Crystal & System & Functional & Remark & Result \\
\hline
the reaction NiCp(NO)* → Ni(cyclo[CCHCHCHCH])(NO)* + H* on Ni/Si-terminated NiSi(111) precovered with 2.6 N(CH3)2 per nm² & 1.16 nm² cell & harmonic transition-state theory on r2SCAN+rVV10//rev-vdW-DF2 & the same calculation in rev-vdW-DF2 missed its lab check on clean surfaces' barriers; the layer rearranges into a higher form than its reference, and a lower one may exist; an adsorbed state may be short-lived; a lower path may have been missed; may be too fast, as any rise to the separated fragments isn't counted & log₁₀ of the forward rate constant k$_{f}$ (s⁻¹) at 200 °C -1.8; log₁₀ of the forward rate constant k$_{f}$ (s⁻¹) at 300 °C 0.8; log₁₀ of the forward rate constant k$_{f}$ (s⁻¹) at 400 °C 2.8 \\
bond scission of adsorbed CH$_{2}$C(C)CH$_{2}$ that gives CH$_{2}$CC* and CH$_{2}$* on the Al-terminated (10-11) surface of Ni$_{2}$Al$_{3}$ & - & harmonic transition-state theory on RPBE//rev-vdW-DF2 & - & log₁₀ of the forward rate constant k$_{f}$ (s⁻¹) at 200 °C -0.4; log₁₀ of the forward rate constant k$_{f}$ (s⁻¹) at 300 °C 2.1; log₁₀ of the forward rate constant k$_{f}$ (s⁻¹) at 400 °C 3.9; log10(k$_{rev}$/s⁻¹) at 300 °C, per site at unit coverages 3.2 \\
surface reaction Ti(CH$_{3}$)$_{2}$* + H* → Ti(CH$_{3}$)* + CH$_{4}$* on an Si/Ti-terminated C54-TiSi$_{2}$(131) slab in the a < b < c axis setting & - & harmonic transition-state theory on RPBE//rev-vdW-DF2 & the saddle is only one stage's, and another may be higher; DFT didn't follow the whole path & log10 of the forward rate constant in s⁻¹ at 200 °C, per site at unit coverages -1.2; log10 of the forward rate constant in s⁻¹ at 300 °C, per site at unit coverages 1.4; log10 of the forward rate constant in s⁻¹ at 400 °C, per site at unit coverages 3.2; log10(k$_{rev}$/s⁻¹) at 300 °C, per site at unit coverages 4.7 \\
reaction CH3C(CH2)CH2* → tmm* + H* on Al/Ru-terminated RuAl(110) & tmm: trimethylenemethane & harmonic transition-state theory on rev-vdW-DF2 & this method missed its lab check on barriers; a stray imaginary mode, so a lower structure may lie near & log₁₀ of the forward rate constant k$_{f}$ (s⁻¹) at 200 °C 8.0; log₁₀ of the forward rate constant k$_{f}$ (s⁻¹) at 300 °C 9.0; log₁₀ of the forward rate constant k$_{f}$ (s⁻¹) at 400 °C 9.7; log10(k$_{rev}$/s⁻¹) at 300 °C, per site at unit coverages 7.4 \\
surface reaction POF$_{3}$_ads → PF$_{2}$O_ads + F_ads on single-crystal Pt(111) & - & harmonic transition-state theory on r2SCAN+rVV10//rev-vdW-DF2 & the same calculation in rev-vdW-DF2 missed its lab check on barriers; the saddle is mainly another motion than the bond's breaking & log₁₀ of the forward rate constant k$_{f}$ (s⁻¹) at 200 °C 5.0; log₁₀ of the forward rate constant k$_{f}$ (s⁻¹) at 300 °C 6.0; log₁₀ of the forward rate constant k$_{f}$ (s⁻¹) at 400 °C 6.7; log10(k$_{rev}$/s⁻¹) at 300 °C, per site at unit coverages 6.8; log10 of the probability of reaction per surface impingement from the gas at 300 °C -5.6 \\
cleavage of Al(C$_{2}$H$_{5}$)I$_{2}$* into Al(C$_{2}$H$_{5}$)I* + I* on a D0₂₃ ZrAl$_{3}$(110) slab terminated by Al & - & harmonic transition-state theory on RPBE//rev-vdW-DF2 & - & log₁₀ of the forward rate constant k$_{f}$ (s⁻¹) at 200 °C 11.8; log₁₀ of the forward rate constant k$_{f}$ (s⁻¹) at 300 °C 12.0; log₁₀ of the forward rate constant k$_{f}$ (s⁻¹) at 400 °C 12.1; log10(k$_{rev}$/s⁻¹) at 300 °C, per site at unit coverages 8.3; log10 of the probability of reaction per surface impingement from the gas at 300 °C 0.0 \\
dissociation of Ir(acac)3* into Ir(acac)2* and acac* on Ir(211) with 2.2 preadsorbed B atoms per nm² & 1.82 nm² cell, acac: acetylacetonate & harmonic transition-state theory on optB88-vdW//rev-vdW-DF2 & the same calculation in rev-vdW-DF2 missed its lab check on clean surfaces' barriers; DFT didn't follow the whole path; may be too fast, as any rise to the separated fragments isn't counted & log₁₀ of the forward rate constant k$_{f}$ (s⁻¹) at 200 °C 5.1; log₁₀ of the forward rate constant k$_{f}$ (s⁻¹) at 300 °C 6.3; log₁₀ of the forward rate constant k$_{f}$ (s⁻¹) at 400 °C 7.1; log10 of the probability of reaction per surface impingement from the gas at 300 °C 0.0 \\
the reaction MoO2Br2* → MoO2Br* + Br* on Mo(110) precovered with 10.7 CO per nm² & 1.12 nm² cell & harmonic transition-state theory on optB88-vdW//rev-vdW-DF2 & the same calculation in rev-vdW-DF2 missed its lab check on clean surfaces' barriers; it may split as it lands; the saddle has no imaginary mode on a rigid slab; may be too fast, as any rise to the separated fragments isn't counted & log₁₀ of the forward rate constant k$_{f}$ (s⁻¹) at 200 °C 6.1; log₁₀ of the forward rate constant k$_{f}$ (s⁻¹) at 300 °C 7.1; log₁₀ of the forward rate constant k$_{f}$ (s⁻¹) at 400 °C 7.8 \\
the reaction SiI3* → SiI2* + I* on Si/Ti-terminated Ti5Si3(0001) & - & harmonic transition-state theory on rev-vdW-DF2 & this method missed its lab check on barriers; the program warned about an electronic state; the barrier may be far too high, as the path may not begin at the reactant's lowest pose; no saddle, as the path falls straight to the products; further bonds break past the saddle & log₁₀ of the forward rate constant k$_{f}$ (s⁻¹) at 200 °C 9.8; log₁₀ of the forward rate constant k$_{f}$ (s⁻¹) at 300 °C 10.4; log₁₀ of the forward rate constant k$_{f}$ (s⁻¹) at 400 °C 10.8; log10(k$_{rev}$/s⁻¹) at 300 °C, per site at unit coverages -2.3 \\
adsorbed-state conversion of Hf(NH$_{3}$)F$_{3}$ into Hf(NH$_{2}$)(HF)F$_{2}$ on (100)-oriented HfN with hafnium/nitrogen surface termination & - & harmonic transition-state theory on rev-vdW-DF2 & this method missed its lab check on barriers & log₁₀ of the forward rate constant k$_{f}$ (s⁻¹) at 200 °C -4.6; log₁₀ of the forward rate constant k$_{f}$ (s⁻¹) at 300 °C -1.5; log₁₀ of the forward rate constant k$_{f}$ (s⁻¹) at 400 °C 0.7; log10 k$_{r}$ (s⁻¹) for the reverse reaction at 300 °C 12.0 \\
the reaction Ni(dmap)2* → Ni(dmap)* + dmap* on Al/Ni-terminated NiAl(110) precovered with 21.9 Ni per nm² & 1.64 nm² cell, dmap: 1-dimethylamino-2-propoxide & harmonic transition-state theory on rev-vdW-DF2 & this method missed its lab check on clean surfaces' barriers; the program warned about an electronic state; DFT didn't follow the whole path; may be too fast, as any rise to the separated fragments isn't counted & log₁₀ of the forward rate constant k$_{f}$ (s⁻¹) at 200 °C 9.7; log₁₀ of the forward rate constant k$_{f}$ (s⁻¹) at 300 °C 10.3; log₁₀ of the forward rate constant k$_{f}$ (s⁻¹) at 400 °C 10.7; log10 of the probability of reaction per surface impingement from the gas at 300 °C 0.0 \\
reaction Co(Me-amd)2* → Co(Me-amd)* + Me-amd* on Si-terminated CoSi2(111) precovered with 6.1 Co per nm² & 1.49 nm² cell, Me-amd: N,N'-dimethylacetamidinate & harmonic transition-state theory on r2SCAN+rVV10//rev-vdW-DF2 & the same calculation in rev-vdW-DF2 missed its lab check on clean surfaces' barriers; may include the slab's own magnetism; the barrier may be too high, as the path starts above the reactants' lowest state; DFT didn't follow the whole path; may be too fast, as any rise to the separated fragments isn't counted; may be bound too weakly, as this method favours another spin & log₁₀ of the forward rate constant k$_{f}$ (s⁻¹) at 200 °C 10.4; log₁₀ of the forward rate constant k$_{f}$ (s⁻¹) at 300 °C 11.0; log₁₀ of the forward rate constant k$_{f}$ (s⁻¹) at 400 °C 11.4 \\
the reaction Si3H8* → SiH3SiH2* + SiH3* on Si-terminated Mo3Si(110) precovered with 8.9 Si per nm² & 1.35 nm² cell & harmonic transition-state theory on r2SCAN+rVV10//rev-vdW-DF2 & the same calculation in rev-vdW-DF2 missed its lab check on clean surfaces' barriers & log₁₀ of the forward rate constant k$_{f}$ (s⁻¹) at 200 °C 4.4; log₁₀ of the forward rate constant k$_{f}$ (s⁻¹) at 300 °C 5.6; log₁₀ of the forward rate constant k$_{f}$ (s⁻¹) at 400 °C 6.5; log10(k$_{rev}$/s⁻¹) at 300 °C, per site at unit coverages -6.7; log10 of the probability of reaction per surface impingement from the gas at 300 °C -6.2 \\
reaction Ru(PhEt)* → Ru(cyclo[C(CH2CH2)CHCHCHCHCH])* + H* on Ru(10-15) precovered with 13.3 O per nm² & 1.35 nm² cell, PhEt: ethylbenzene & harmonic transition-state theory on optB88-vdW//rev-vdW-DF2 & the same calculation in rev-vdW-DF2 missed its lab check on clean surfaces' barriers; the surface itself rearranges; the search may have missed a lower arrangement of the layer & log₁₀ of the forward rate constant k$_{f}$ (s⁻¹) at 200 °C -10.9; log₁₀ of the forward rate constant k$_{f}$ (s⁻¹) at 300 °C -6.9; log₁₀ of the forward rate constant k$_{f}$ (s⁻¹) at 400 °C -4.1 \\
surface reaction CH$_{2}$CHCH$_{2}$O_ads → CH$_{2}$CHCHO_ads + H_ads on single-crystal Ni(111) & - & harmonic transition-state theory on r2SCAN+rVV10//rev-vdW-DF2 & the same calculation in rev-vdW-DF2 missed its lab check on barriers & log₁₀ of the forward rate constant k$_{f}$ (s⁻¹) at 200 °C 8.2; log₁₀ of the forward rate constant k$_{f}$ (s⁻¹) at 300 °C 9.1; log₁₀ of the forward rate constant k$_{f}$ (s⁻¹) at 400 °C 9.7; log10(k$_{rev}$/s⁻¹) at 300 °C, per site at unit coverages 5.5 \\
reaction Al(C2H5)(hfac)* → Al(C2H5)* + hfac* on Al/Cu-terminated η2-CuAl(001) (axes b < c < a) & hfac: hexafluoroacetylacetonate & harmonic transition-state theory on rev-vdW-DF2 & this method missed its lab check on barriers; only an estimate, as no saddle converged; further bonds break past the saddle & log₁₀ of the forward rate constant k$_{f}$ (s⁻¹) at 200 °C -4.6; log₁₀ of the forward rate constant k$_{f}$ (s⁻¹) at 300 °C -1.3; log₁₀ of the forward rate constant k$_{f}$ (s⁻¹) at 400 °C 1.0; log10(k$_{rev}$/s⁻¹) at 300 °C, per site at unit coverages 7.9 \\
the reaction RhF6* → RhF5* + F* on Rh(111) precovered with 9.9 O per nm² & 1.01 nm² cell & harmonic transition-state theory on r2SCAN+rVV10//rev-vdW-DF2 & the same calculation in rev-vdW-DF2 missed its lab check on clean surfaces' barriers; the energy of spin polarization is rev-vdW-DF2's; the layer rearranges into a higher form than its reference, and a lower one may exist; the barrier may be too high, as the path starts above the reactants' lowest state; the search may have missed a lower arrangement of the layer; no saddle was found on the path; the slab's lower magnetic state isn't used; may be too fast, as any rise to the separated fragments isn't counted & log₁₀ of the forward rate constant k$_{f}$ (s⁻¹) at 200 °C 1.2; log₁₀ of the forward rate constant k$_{f}$ (s⁻¹) at 300 °C 3.4; log₁₀ of the forward rate constant k$_{f}$ (s⁻¹) at 400 °C 5.0 \\
CH$_{3}$CHCHC(ads) → CH$_{2}$CHCHC(ads) + H(ads) on tetragonal MoSi$_{2}$(110) (Mo/Si termination) & - & harmonic transition-state theory on optB88-vdW//rev-vdW-DF2 & the same calculation in rev-vdW-DF2 missed its lab check on barriers & log₁₀ of the forward rate constant k$_{f}$ (s⁻¹) at 200 °C 1.7; log₁₀ of the forward rate constant k$_{f}$ (s⁻¹) at 300 °C 3.6; log₁₀ of the forward rate constant k$_{f}$ (s⁻¹) at 400 °C 4.9; log10(k$_{rev}$/s⁻¹) at 300 °C, per site at unit coverages 6.1 \\
elementary step SiH$_{2}$I$_{2}$* → SiHI$_{2}$* + H* on the Si-terminated (10-12) surface of TaSi$_{2}$ at a preadsorbed Si coverage of 11.8 nm⁻² & simulation cell of 1.53 nm² in the surface plane & harmonic transition-state theory on optB88-vdW//rev-vdW-DF2 & the same calculation in rev-vdW-DF2 missed its lab check on clean surfaces' barriers & log₁₀ of the forward rate constant k$_{f}$ (s⁻¹) at 200 °C 7.5; log₁₀ of the forward rate constant k$_{f}$ (s⁻¹) at 300 °C 8.3; log₁₀ of the forward rate constant k$_{f}$ (s⁻¹) at 400 °C 8.9; log10(k$_{rev}$/s⁻¹) at 300 °C, per site at unit coverages -1.0; log10 of the probability of reaction per surface impingement from the gas at 300 °C -1.8 \\
reaction NiCp(NO)* → Ni(cyclo[CCHCHCHCH])(NO)* + H* on Si-terminated NiSi2(111) precovered with 15.6 Si per nm² & simulation cell of 1.15 nm² in the surface plane & harmonic transition-state theory on RPBE//rev-vdW-DF2 & the surface itself rearranges; may be too fast, as any rise to the separated fragments isn't counted & log₁₀ of the forward rate constant k$_{f}$ (s⁻¹) at 200 °C -8.1; log₁₀ of the forward rate constant k$_{f}$ (s⁻¹) at 300 °C -4.5; log₁₀ of the forward rate constant k$_{f}$ (s⁻¹) at 400 °C -1.9; log10 of the probability of reaction per surface impingement from the gas at 300 °C -21.5 \\
SiH$_{2}$SiH$_{2}$* decomposition to 2 SiH$_{2}$* over silicon-terminated HfSi(210) (axis convention b < c < a) & - & harmonic transition-state theory on RPBE//rev-vdW-DF2 & - & log₁₀ of the forward rate constant k$_{f}$ (s⁻¹) at 200 °C 3.2; log₁₀ of the forward rate constant k$_{f}$ (s⁻¹) at 300 °C 5.0; log₁₀ of the forward rate constant k$_{f}$ (s⁻¹) at 400 °C 6.2; log10(k$_{rev}$/s⁻¹) at 300 °C, per site at unit coverages 6.8 \\
the reaction SiH4* → SiH3* + H* on Ni-terminated δ-Ni2Si(100) (axes b < a < c) precovered with 5.7 CO per nm² & 1.05 nm² cell & harmonic transition-state theory on r2SCAN+rVV10//rev-vdW-DF2 & the same calculation in rev-vdW-DF2 missed its lab check on clean surfaces' barriers; the layer rearranges into a higher form than its reference, and a lower one may exist; it may split as it lands; no saddle was found on the path & log₁₀ of the forward rate constant k$_{f}$ (s⁻¹) at 200 °C 13.0; log₁₀ of the forward rate constant k$_{f}$ (s⁻¹) at 300 °C 13.1; log₁₀ of the forward rate constant k$_{f}$ (s⁻¹) at 400 °C 13.1 \\
reaction SiH3CH3* → SiH2CH3* + H* on Si-terminated PtSi(011) (axes b < a < c) precovered with 3.8 CH2CHCH2 per nm² & simulation cell of 1.58 nm² in the surface plane & harmonic transition-state theory on RPBE//rev-vdW-DF2 & the reactant is unbound in this method, so this means little & log₁₀ of the forward rate constant k$_{f}$ (s⁻¹) at 200 °C -3.3; log₁₀ of the forward rate constant k$_{f}$ (s⁻¹) at 300 °C -0.8; log₁₀ of the forward rate constant k$_{f}$ (s⁻¹) at 400 °C 1.0 \\
the reaction Al(CH3)* → Al* + CH3* on Al-terminated γ-TiAl(110) precovered with 11.0 C per nm² & 1.37 nm² cell & harmonic transition-state theory on optB88-vdW//rev-vdW-DF2 & the same calculation in rev-vdW-DF2 missed its lab check on clean surfaces' barriers; the surface itself rearranges; the layer rearranges into a lower form than its reference; the layer has a lower arrangement that the search missed; the saddle has no imaginary mode on a rigid slab; counts from the reactant's rearranged layer; may include a further rebuilding of the surface; may be too fast, as any rise to the separated fragments isn't counted & log₁₀ of the forward rate constant k$_{f}$ (s⁻¹) at 200 °C 0.7; log₁₀ of the forward rate constant k$_{f}$ (s⁻¹) at 300 °C 2.6; log₁₀ of the forward rate constant k$_{f}$ (s⁻¹) at 400 °C 4.0 \\
CCHCHCHC* → CCHCHCC* + H* on Al-precovered Al/Ir-terminated IrAl(110) (15.6 Al/nm²) & simulation cell of 1.02 nm² in the surface plane & harmonic transition-state theory on RPBE//rev-vdW-DF2 & the surface itself rearranges & log₁₀ of the forward rate constant k$_{f}$ (s⁻¹) at 200 °C -7.2; log₁₀ of the forward rate constant k$_{f}$ (s⁻¹) at 300 °C -3.7; log₁₀ of the forward rate constant k$_{f}$ (s⁻¹) at 400 °C -1.1; log10(k$_{rev}$/s⁻¹) at 300 °C, per site at unit coverages 4.0 \\
reaction Al(N(CH3)2)I* → Al(N(CH3)2)* + I* on Al/Cu-terminated θ-CuAl2(101) & - & harmonic transition-state theory on RPBE//rev-vdW-DF2 & the surface itself rearranges & log₁₀ of the forward rate constant k$_{f}$ (s⁻¹) at 200 °C 9.0; log₁₀ of the forward rate constant k$_{f}$ (s⁻¹) at 300 °C 9.6; log₁₀ of the forward rate constant k$_{f}$ (s⁻¹) at 400 °C 10.0; log10(k$_{rev}$/s⁻¹) at 300 °C, per site at unit coverages 9.9 \\